Calculated properties

C8H10O4 [P21/c] by r2SCAN+rVV10 => electron effective mass along a direction 2° from [100] 1.4 m0, b-axis electron effective mass 2.7 m0, electron effective mass at 2° from c* 43 m0